- YAl3N4 [Cm], Zn on Y's site, an ordered alloy: r2SCAN (remark: this charge state isn't settled) Bader charge of the Zn atom (defect charge +2) 0.97 e
- clean copper (111) surface, reaction [C5H9O2]* + Hf(NMe2)4 → NMe2* + [C5H9O2]Hf(NMe2)3* (Hf(NMe2)4 = tetrakis(dimethylamido)hafnium) at a full inhibitor layer of pivalic acid (bound by tBuCOOH → C5H9O2* + ½ H2; 3.4 per nm²), less one molecule per cell,, cell footprint 1.48 nm²: r2SCAN+rVV10 (remark: an unconfirmed saddle) reacting Hf-O distance at the transition state 2.07 Å, reacting Hf-N distance at the transition state 3.16 Å, reacting N-Cu distance at the transition state 2.02 Å
- adsorbate-free Ru(0001), C atom (bonded to H and 2 C, and to 2 Ru of the surface; one of 2 alike) of intact adsorbed (2,4-dimethylpentadienyl)(ethylcyclopentadienyl)ruthenium, 0.99 nm⁻² coverage: PBEsol ΔSCF on r2SCAN+rVV10 geometries (remark: its lab check passed, but had no case like this; partly dissociated, with a bond stretched by over 18%) core-level C 1s binding energy (from the Fermi level, calibrated to one measured line) 284.84 eV
- pair of neutral Ne and Mn atoms in vacuum, lowest electronic state obtained, classical binary collision, repulsive part of the potential only, energy in the centre-of-mass frame: scalar-relativistic PBE0 (remark: not checked against measurements) momentum-transfer cross section (at 100 eV) 2.58 Å², momentum-transfer cross section (at 300 eV) 1.37 Å², momentum-transfer cross section (at 1000 eV) 0.656 Å², momentum-transfer cross section (at 3000 eV) 0.296 Å²